First-principles data

C6H18N8O6S2 (P-1) | r²SCAN+D3(BJ) (remark: doubtful: the cell isn't fully relaxed) | hole mass (harmonic mean over directions) 7.048 m_e
C4H4N8 (P21/c), at 1 GPa | rVV10 (remark: doubtful) | hole mass (harmonic mean over directions) 2.678 m_e
monoclinic benzene (C6H6), (001) plane strained biaxially by +1.5% | PBEsol+D3(BJ) (remark: doubtful) | hole mass (harmonic mean over directions) 2.817 m_e
Sr3SnS4 (Pm-3m) | TASK | hole mass (harmonic mean over directions) 0.080 m_e
ZrSn2S6 (P-31m) | rev-vdW-DF2 | hole mass (harmonic mean over directions) 0.572 m_e | shear modulus (Hill average) 17.95 GPa | Young's modulus (Hill average) 45.37 GPa | elastic constant C11 105.2 GPa | elastic constant C12 34.22 GPa
Pb7SnS8 (Fm-3m) | r2SCAN meta-GGA (remark: doubtful: the gap is so narrow that the bands may be inverted) | hole mass (harmonic mean over directions) 0.081 m_e
C4H8N12S6 (P21/c) | r²SCAN+D3(BJ) (remark: doubtful) | hole mass (harmonic mean over directions) 1.804 m_e
CTe2 (R-3m) | OFR2 | hole mass (harmonic mean over directions) 0.594 m_e